Simulation summary

r2SCAN+rVV10 run on Pd monomer at an A step (square microfacet) on Co(0001) (remark: this method missed its lab check on barriers) finished: migration barrier on the upper terrace, by hopping = 0.163 eV, Ea for hopping along the step foot = 0.403 eV, energy barrier for an adatom at the upper step edge to hop down to the lower terrace = 0.672 eV, ES barrier for descent by hopping, E_saddle(step) − E_saddle(terrace) = 0.525 eV, step-descent barrier by exchange, from the upper step edge = 0.126 eV, additional step-edge barrier for exchange descent, taken as descent saddle energy minus terrace saddle energy = -0.022 eV
PBE0-D3(BJ)//ωB97X-D3(BJ) run on gas-phase dissociative ionization e⁻ + FeCp(SiH3)(CO)2 → Fe(SiH3)(CO)2⁺ (rearranged) + Cp + 2 e⁻ (remark: not checked against measurements; the double hybrid and the other functionals disagree) finished: thermochemical threshold at 0 K = 11.23 eV
DFT (r2SCAN) run on beryllium oxide (BeO) in P63mc, wurtzite, uniaxial tension along [0001], all other stress components relaxed finished: σ_true at 11.2% tensile strain = 30.4 GPa, σ_true at 12.5% tensile strain = 25.6 GPa
r2SCAN+rVV10 run on boron nitride (BN) in P63/mmc, layered hexagonal structure, (0001)[1-100] shear, other stresses relaxed finished: gap between the layers (at 8.2% shear strain) = 3.286 Å, gap between the layers (at 8.8% shear strain) = 3.288 Å, gap between the layers (at 9.6% shear strain) = 3.293 Å, gap between the layers (at 10.5% shear strain) = 3.301 Å
harmonic transition-state theory on optB88-vdW//rev-vdW-DF2 run on the reaction CH3CH2I* → CH2CH2I* + H* on Ru(0001) precovered with 0.6 cymene per nm², 1.59 nm² cell, cymene: p-cymene (remark: the same calculation in rev-vdW-DF2 missed its lab check on clean surfaces' barriers; the saddle is mainly another motion than the bond's breaking; may be too fast, as any rise to the separated fragments isn't counted; a reactant or product has no intact minimum; further bonds break past the saddle) finished: log10 of the forward rate constant in s⁻¹ at 200 °C = 11.8, log10 of the forward rate constant in s⁻¹ at 300 °C = 12.0, log10 of the forward rate constant in s⁻¹ at 400 °C = 12.2
HISS run on near-interface Si vacancy in Si3N4/Si(111), 1.7 Å inside the Si as measured from interface 1, site with 4 bonds to Si, EF = 0 (VBM of Si), relative to elemental Si (remark: one site in one model; not checked against measurements) finished: formation energy for a defect charge of -1 = 5.04 eV, formation energy for a defect charge of -2 = 6.56 eV
RPBE//rev-vdW-DF2 run on reaction Al(CH3CH(CH2)CH3)2(hfac)* → Al(CH3CH(CH2)CH3)(hfac)* + CH3CH(CH2)CH3* on Al/Cu-terminated η2-CuAl(001) (axes b < c < a), hfac: hexafluoroacetylacetonate (remark: this method puts whole depositions too far uphill) finished: ΔrE for separately adsorbed species = -0.90 eV
RPBE//r2SCAN+rVV10 run on otherwise H-covered Ge(001)-2×1, reaction B2H6(g) → BH3* + BH3(g) (dissociative adsorption; one BH3 stays on the Ga atom) at the two atoms of one dimer (bare Ge and bare Ga), 2.56 nm² cell (remark: r2SCAN+rVV10 missed its lab check on barriers; the products lie above the transition state; the saddle covers only part of the step) finished: activation barrier from the adsorbed state = 0.45 eV, relative energy of the transition state (zero = separated reactants) = 0.60 eV, overall barrier height, largest energy difference between any state and a later, higher one, counting desorption = 0.90 eV
rev-vdW-DF2 run on the reaction TiF3* → TiF2* + F* on Si/Ti-terminated C54-TiSi2(131) (axes a < b < c) (remark: this method missed its lab check) finished: energy barrier for the surface reaction from the adsorbed initial state = 1.04 eV
rev-vdW-DF2 with spin-orbit coupling run on 5-layer stack of MoSe2 in AbA BcB AbA BcB CaC stacking, stacking notation starts at the bottom, capitals mark anions (remark: not checked against measurements) finished: EC − E_vac,top at 0.56 of the Γ→K path = -4.392 eV, fraction of the CBM probability density in layer 1 from the bottom = 11 %, fraction of the CBM probability density in layer 2 from the bottom = 24 %, fraction of the CBM probability density in layer 3 from the bottom = 39 %, fraction of the CBM probability density in layer 4 from the bottom = 21 %, fraction of the CBM probability density in layer 5 from the bottom = 5 %
rev-vdW-DF2 run on clean Si(111)-2×2 with adatoms, band of the antisymmetric deformation of GeH3 bonded to Si (2 modes per cell) at the reacting site after the step GeH4(g) → GeH3* + H* (at an adatom and the nearest rest atom (bare Si and bare Si)), 1.5 nm² cell (remark: not checked against measurements; the product may have lower forms) finished: IR intensity per cell with the field normal to the surface = 0.0 km/mol
DD-PBE0 on HSE06 geometries run on m-hafnia, Ti replacing Hf paired with an O interstitial, charge -1, spin 1/2, about C1 symmetry, nucleus: Ti with 7 O at 1.86 to 2.52 Å, part of the defect, 3.61 Å from the atom with the most spin (remark: transition-metal guests' couplings missed their lab check; this charge is never the stable one) finished: ⁴⁷Ti isotropic hyperfine coupling constant = -0.12 MHz, dipolar hyperfine constant T for ⁴⁷Ti (A∥ = a_iso + 2T) = -0.07 MHz